Simulation summary

| Crystal | Space group | System | Method | Remark | Result | measured |
|---|---|---|---|---|---|---|
| Al4Ga3Sb7 | I-4m2 | - | DFT-PBEsol | doubtful | mean electronic relative permittivity 14.36; mean lattice thermal conductivity at 300 K 26.00 W/(m K); lattice thermal conductivity across the c axis at 300 K 29.28 W/(m K); mean lattice thermal conductivity at 300 K with a single isotope of each element 26.47 W/(m K); long-wavelength refractive index (mean over directions) 3.789 | - |
| VNa3S2Se2 | Fmm2 | - | DFT-PBEsol | doubtful | mean electronic relative permittivity 7.251; long-wavelength refractive index (mean over directions) 2.693 | - |
| HfScLaBaO6 | R3 | - | DFT-PBEsol | - | mean electronic relative permittivity 4.512; long-wavelength refractive index (mean over directions) 2.124; birefringence (extraordinary less ordinary index) -0.039 | - |
| ZnCdMg2Se3S | Cm | - | DFT-PBEsol | - | mean electronic relative permittivity 5.762; long-wavelength refractive index (mean over directions) 2.401 | - |
| Zn4Ca2S5Se | P3m1 | - | DFT-PBEsol | - | mean electronic relative permittivity 5.592; long-wavelength refractive index (mean over directions) 2.365 | - |
| fergusonite LuNbO4 | C2/c | - | r2SCAN+D3(BJ)-ATM | - | mean electronic relative permittivity 4.621; long-wavelength refractive index (mean over directions) 2.150 | - |
| Fr2Na3Br5 | C2/m | - | DFT-PBEsol | - | mean electronic relative permittivity 2.885; long-wavelength refractive index (mean over directions) 1.698 | - |
| W2Sr2BaO9 | R3m | - | r2SCAN+D3(BJ) | - | mean electronic relative permittivity 4.436; long-wavelength refractive index (mean over directions) 2.106; birefringence (extraordinary less ordinary index) -0.121 | - |
| BiScNa2S4 | P2/m | - | AK13 | - | mean electronic relative permittivity 5.537; long-wavelength refractive index (mean over directions) 2.353 | - |
| AuRb3Br2 | Immm | - | DFT-PBEsol | - | mean electronic relative permittivity 2.962; long-wavelength refractive index (mean over directions) 1.721 | - |
| Zn2SnPbTe4 | I-4 | - | DFT-PBEsol | doubtful | mean electronic relative permittivity 12.25; long-wavelength refractive index (mean over directions) 3.500 | - |
| ScGaAlN3 | I4mm | - | DFT-PBEsol | doubtful | mean electronic relative permittivity 9.900; long-wavelength refractive index (mean over directions) 3.146 | - |
| Zn2Si2P3As | C2 | - | r2SCAN+D4 | - | mean electronic relative permittivity 9.842; long-wavelength refractive index (mean over directions) 3.137 | - |
| BaSiF6 (barium hexafluorosilicate) | Fm-3m | (001) biaxial strain, ε = +1.5% | r2SCAN+D3(BJ) | - | mean electronic relative permittivity 1.735; long-wavelength refractive index (mean over directions) 1.317; birefringence (extraordinary less ordinary index) 0.003 | - |
| Tl2PbICl3 | Cm | - | DFT-PBEsol | - | mean electronic relative permittivity 4.335; long-wavelength refractive index (mean over directions) 2.082 | - |
| Mg3PbSeTe3 | Pmm2 | - | EV93 | - | mean electronic relative permittivity 5.665; long-wavelength refractive index (mean over directions) 2.380 | - |
| AgAlS2 (silver aluminum sulfide) | P-4m2 | - | DFT (r2SCAN) | - | mean electronic relative permittivity 5.261; long-wavelength refractive index (mean over directions) 2.294; birefringence (extraordinary less ordinary index) 0.134 | AgAlS2 (chalcopyrite, I-42d): refractive index 2.3 |
| AlAuS2 | C2/c | - | DFT-PBEsol | doubtful | mean electronic relative permittivity 9.161; long-wavelength refractive index (mean over directions) 3.027 | - |
| BiTlMgCl6 | P312 | (11-20) biaxial strain, ε = +2.4% | N12 | - | mean electronic relative permittivity 3.212; long-wavelength refractive index (mean over directions) 1.792 | - |
| BaCdOPo | P63mc | - | AM05 | doubtful: the k-mesh, or the interpolation on it, may be too coarse | mean electronic relative permittivity 9.263 | - |
| HfZnO3 | R-3 | - | DFT (r2SCAN) | - | mean electronic relative permittivity 4.328; long-wavelength refractive index (mean over directions) 2.080; birefringence (extraordinary less ordinary index) -0.121 | - |
| Al3Sc3N2O6 | C2/m | - | r2SCAN+D3(BJ)-ATM | - | mean electronic relative permittivity 4.318; long-wavelength refractive index (mean over directions) 2.078 | - |
| Ba2CaWO6 | C2/m | - | DFT (r2SCAN) | - | mean electronic relative permittivity 4.176; long-wavelength refractive index (mean over directions) 2.043 | - |
| orthorhombic perovskite potassium niobate | - | (010) biaxial strain, ε = -0.8% | DFT (LDA) | - | mean electronic relative permittivity 5.392; long-wavelength refractive index (mean over directions) 2.322 | unstrained KNbO3 (Amm2): electronic permittivity 4.69, refractive index 2.3 |
| RbCsSbF5 | Amm2 | - | DFT-PBEsol | - | mean electronic relative permittivity 2.465; long-wavelength refractive index (mean over directions) 1.570 | - |
| TlPN2 | Fd-3m | - | GAM | doubtful | mean electronic relative permittivity 7.439; long-wavelength refractive index (mean over directions) 2.728 | - |
| Al4P2AsSb | R3m | - | AK13 | - | mean electronic relative permittivity 7.401; long-wavelength refractive index (mean over directions) 2.720 | - |
| NbTl2FrSe4 | I-42m | - | DFT-PBEsol | - | mean electronic relative permittivity 6.657; long-wavelength refractive index (mean over directions) 2.580; birefringence (extraordinary less ordinary index) -0.454 | - |
| Na2NbO3F | I4mm | - | r2SCAN+D3(BJ)-ATM | - | mean electronic relative permittivity 3.424; long-wavelength refractive index (mean over directions) 1.851; birefringence (extraordinary less ordinary index) -0.327 | - |
| MgSbO3 | R-3 | fixed MgBiO3 cell | DFT (r2SCAN) | - | mean electronic relative permittivity 5.141; long-wavelength refractive index (mean over directions) 2.267; birefringence (extraordinary less ordinary index) -0.059 | - |
| MgHgZn2S4 | P3m1 | - | DFT-PBEsol | doubtful | mean electronic relative permittivity 6.309; long-wavelength refractive index (mean over directions) 2.512 | - |
| AuAgY2Ba2Se2Te4 | Amm2 | - | r2SCAN+D3(BJ)-ATM | - | mean electronic relative permittivity 7.884; long-wavelength refractive index (mean over directions) 2.808 | - |